Li2PRbS4 (No. 121); r2SCAN; static relative permittivity 7.1
Mg3S5SeZn3 (No. 156); PBEsol; static relative permittivity 8.1
ZnSc2HfO6 (R-3); r2SCAN; static relative permittivity 17.9
BeTe4Zn3 (No. 121), under biaxial strain of +2% in the (001) plane; PBEsol; static relative permittivity 11.1
InPS3Se (No. 1), -1.5% axial strain in the [001] direction; r2SCAN; static relative permittivity 8.8
Cs2PdS2 (No. 71); PBEsol; static relative permittivity 10.0
AlInP2 (No. 160), under biaxial strain of +2% in the (11-20) plane; r2SCAN; static relative permittivity 11.2
SrIn2Se4 (I422); r2SCAN+D4; static relative permittivity 12.2
AuLa2LiO2Te2 (No. 115), under biaxial strain of -0.75% in the (001) plane; r2SCAN; static relative permittivity 19.9
Sc2GaAlN4 (I-4); PBEsol; static relative permittivity 11.7
Br4KNaTl2 (No. 65); r2SCAN; static relative permittivity 11.0
Al4InP5 (No. 44); PBEsol; static relative permittivity 11.1
cubic O2Zn, under biaxial strain of +0.5% in the (110) plane; PBEsol; static relative permittivity 10.7
GaIn2N4Y (No. 111), in the YScIn2N4 lattice; r2SCAN (remark: doubtful); static relative permittivity 13.4
Cs2AsOF5 (I4mm); r2SCAN+D3(BJ)-ATM; static relative permittivity 4.9
As4GeMg2Si (No. 82); PBEsol (remark: doubtful); static relative permittivity 13.5